{"compound": "SnSi3", "space_group": "Fmm2, No. 42", "method": "GGA-PBEsol", "theoretical electronic band gap [eV]": 0.00}
{"compound": "Co", "space_group": "I4/mmm, No. 139", "method": "GGA-PBEsol", "net magnetization [μB per atom]": 1.70, "observed": "Co (phase not stated): saturation moment per atom 1.72 μB (saturation, low temperature)"}
{"compound": "ZrTiO4", "space_group": "Cmmm", "system": "+1% biaxial strain in the (001) plane", "method": "GGA-PBE", "remark": "doubtful", "average electron effective mass [m₀]": 0.94}
{"compound": "Pd5ZnSe", "space_group": "P4/mmm, No. 123", "system": "in the Pd5CdSe lattice", "method": "GGA-PBEsol", "theoretical electronic band gap [eV]": 0.00}
{"compound": "InGaAl2O6", "space_group": "Cm", "method": "MACE-MPA-0 (machine-learned potential)", "bulk elastic modulus [GPa]": 150}
{"compound": "Si2CGe", "space_group": "P3m1, No. 156", "system": "(0001)-plane biaxial strain: -3%", "method": "PET-OMAD-S (machine-learned potential)", "strain energy [meV per atom]": 10.99, "half-trace of the in-plane stress tensor (compression negative) [GPa]": -1.803}
{"compound": "TaVSe5", "space_group": "I4mm, No. 107", "method": "GGA-PBE", "ΔH_f [eV/atom]": -0.24}
{"compound": "Cu2NiAg", "space_group": "F-43m, No. 216", "method": "r2SCAN meta-GGA", "volume per atom [Å3/atom]": 12.7}
{"compound": "PdO2", "space_group": "I41/amd", "system": "-1% uniaxial strain along [001]", "method": "GGA-PBE", "cell parameter a [Å]": 3.986, "c-axis length [Å]": 9.672, "ρ [g/cm³]": 5.983, "nearest-neighbor distance averaged over all atoms [Å]": 1.980, "minimum first-shell distance around O [Å]": 1.980, "distance from O to its farthest first-shell neighbor [Å]": 2.040, "observed": "unstrained PdO2 (rutile, P42/mnm): density 7.44 g/cm³ (powder, pycnometric)"}
{"compound": "NaZnHF2", "space_group": "Pmmm", "system": "at 5 GPa", "method": "GW (G0W0 from PBE)", "theoretical electronic band gap [eV]": 5.38}
{"compound": "CdFeO2", "space_group": "P4/mmm", "system": "on the lattice of MgCdO2", "method": "GGA-PBEsol", "bulk elastic modulus [GPa]": 164}
{"compound": "AlNbO4", "space_group": "I4_1/a, No. 88", "method": "MACE-MPA-0 (machine-learned potential)", "ΔH_f [eV/atom]": -2.84}
{"compound": "HfZr3O8", "space_group": "P-4m2, No. 115", "system": "(001)-plane biaxial strain: -4.5%", "method": "AM05", "remark": "doubtful", "average electron effective mass [m₀]": 0.99}
{"compound": "Au2TaNbS6", "space_group": "Pmc2_1, No. 26", "method": "GGA-PBE", "ρ [g/cm³]": 6.433, "nearest-neighbor distance averaged over all atoms [Å]": 2.388, "cell parameter a [Å]": 3.590, "b-axis lattice constant [Å]": 12.28, "c-axis length [Å]": 10.08, "average of the 4 shortest interatomic distances from the Au site [Å]": 2.490}
{"compound": "ScCu2AlO4", "space_group": "P-3m1, No. 164", "method": "GGA-PBE", "polycrystalline shear modulus in the Voigt-Reuss-Hill approximation [GPa]": 55.92, "polycrystalline Young's modulus (Hill) [GPa]": 148.9, "elastic stiffness constant C11 [GPa]": 216.1, "elastic stiffness constant C12 [GPa]": 75.04, "elastic stiffness constant C13 [GPa]": 94.77}
{"compound": "MgSnZn2O4", "space_group": "Cm, No. 8", "method": "DFT-LDA", "harmonic average of the effective mass of holes over crystal directions [m₀]": 1.387}
{"compound": "W3MoS5Se3", "space_group": "Pm", "system": "at 8 GPa", "method": "GFN1-xTB (tight binding)", "volume per atom [Å3/atom]": 16.1}
{"compound": "H2TiTeO6", "space_group": "R-3, No. 148", "system": "in the H2HfTeO6 lattice", "method": "r2SCAN meta-GGA", "theoretical electronic band gap [eV]": 2.02}
{"compound": "TaNbP2", "space_group": "P1", "method": "r2SCAN meta-GGA", "ρ [g/cm³]": 8.801, "nearest-neighbor distance averaged over all atoms [Å]": 2.532, "cell parameter a [Å]": 4.708, "b-axis lattice constant [Å]": 6.181, "c-axis length [Å]": 7.443}
{"compound": "B1 ZnO", "method": "RPBE", "average electron effective mass [m₀]": 0.20, "observed": "ZnO (P63mc): electron mass 0.27 m_e (mean value)"}
{"compound": "GeSi2", "space_group": "P3m1, No. 156", "method": "GFN1-xTB (tight binding)", "remark": "without LO-TO splitting", "highest phonon wavenumber at q = 0 (without LO–TO splitting) [cm^-1]": 438}
{"compound": "chalcopyrite MgSiAs2", "method": "DFT-LDA", "average electron effective mass [m₀]": 0.34}
{"compound": "TiSn3S7Se", "system": "sheet", "method": "r2SCAN+SOC", "theoretical direct gap E_g,dir [eV]": 0.779}
{"compound": "Ta2NbC3", "space_group": "P-6m2, No. 187", "system": "under uniaxial strain of -3% in the [0001] direction", "method": "r2SCAN meta-GGA", "DOS near E_F (about ±0.4 eV) [states/eV per atom]": 0.389}